Simulation summary

1. PbCd4Se5 in I-4: hybrid DFT (HSE06) mass density 5.640 g/cm³, average nearest-neighbour interatomic distance 2.695 Å, cell parameter a 9.910 Å, c 6.307 Å, mean distance between the lead site and the 4 closest atoms 2.946 Å
2. AgLiTe in Pnma: DFT (r2SCAN) mass density 5.705 g/cm³, average nearest-neighbour interatomic distance 2.786 Å, cell parameter a 7.457 Å, cell length b 4.468 Å, c 8.471 Å, mean distance between the silver site and the 16 closest atoms 3.547 Å
3. AgAu2TlTiS4 in P-42m: DFT (r2SCAN) mass density 6.447 g/cm³, average nearest-neighbour interatomic distance 2.459 Å, cell parameter a 6.032 Å, c 6.245 Å, avg. distance from Ag to its 4 NNs 2.584 Å, avg. distance from Au to its 4 NNs 2.532 Å
4. rhombohedral Ga5PSb4 in R3m: DFT (r2SCAN) mass density 5.314 g/cm³, average nearest-neighbour interatomic distance 2.562 Å, cell parameter a 4.248 Å, c 51.98 Å, mean distance between the gallium site and the 4 closest atoms 2.602 Å
5. cubic Cu2As in Fm-3m: DFT (r2SCAN) mass density 7.400 g/cm³, average nearest-neighbour interatomic distance 2.451 Å, cell parameter a 5.660 Å, mean distance between the copper site and the 4 closest atoms 2.451 Å
6. KNaHgF6 in P312: DFT (r2SCAN) mass density 3.893 g/cm³, average nearest-neighbour interatomic distance 2.166 Å, cell parameter a 5.817 Å, c 5.483 Å, mean distance between the potassium site and the 6 closest atoms 2.655 Å
7. hexagonal Zr2GeN in P63/mmc: DFT (r2SCAN) mass density 7.043 g/cm³, average nearest-neighbour interatomic distance 2.421 Å, cell parameter a 3.291 Å, c 13.53 Å, mean distance between the zirconium site and the 3 closest atoms 2.278 Å
8. CsRbCdZrO4 in I-4: DFT (r2SCAN) mass density 4.742 g/cm³, average nearest-neighbour interatomic distance 2.247 Å, cell parameter a 6.197 Å, c 8.864 Å, avg. distance from Rb to its 4 NNs 3.004 Å, avg. distance from Cs to its 4 NNs 2.939 Å
9. Ga4PAs3 in Amm2: DFT (r2SCAN) mass density 5.023 g/cm³, average nearest-neighbour interatomic distance 2.409 Å, cell parameter a 3.970 Å, cell length b 7.938 Å, c 11.22 Å, mean distance between the gallium site and the 4 closest atoms 2.430 Å
10. monoclinic TiZr2O in C2/c: DFT (r2SCAN) mass density 6.171 g/cm³, average nearest-neighbour interatomic distance 2.179 Å, cell parameter a 9.288 Å, cell length b 5.627 Å, c 6.052 Å, cell angle beta (conventional cell) 123.0 degrees
11. tetragonal PbSiP2 in I-42d: DFT (r2SCAN) mass density 5.441 g/cm³, average nearest-neighbour interatomic distance 2.428 Å, cell parameter a 6.693 Å, c 8.099 Å, mean distance between the lead site and the 4 closest atoms 2.976 Å
12. tetragonal NiIrCa2O6 in I4/m: DFT-PBEsol mass density 6.557 g/cm³, average nearest-neighbour interatomic distance 2.006 Å, cell parameter a 5.169 Å, c 8.097 Å, mean distance between the calcium site and the 12 closest atoms 2.700 Å
13. ScInSe2 in R3m: hybrid DFT (HSE06) mass density 5.141 g/cm³, average nearest-neighbour interatomic distance 2.852 Å, cell parameter a 3.899 Å, c 23.38 Å, mean distance between the scandium site and the 6 closest atoms 2.719 Å
14. monoclinic lead antimonate in C2/m: DFT-PBEsol mass density 6.346 g/cm³, average nearest-neighbour interatomic distance 1.994 Å, cell parameter a 6.723 Å, cell length b 10.52 Å, c 5.822 Å, cell angle beta (conventional cell) 101.8 degrees
15. hexagonal gallium selenide in P63/mmc: r2SCAN+D3(BJ) mass density 5.099 g/cm³, average nearest-neighbour interatomic distance 2.643 Å, cell parameter a 4.577 Å, c 5.337 Å, smallest separation between any gallium atom and another atom 2.643 Å [measured: GaSe (hexagonal): density 5.03 g/cm³ (300 K)]
16. Pt2Au in I4/mmm: DFT (r2SCAN) mass density 20.32 g/cm³, average nearest-neighbour interatomic distance 2.785 Å, cell parameter a 2.812 Å, c 12.13 Å, mean distance between the gold site and the 12 closest atoms 2.850 Å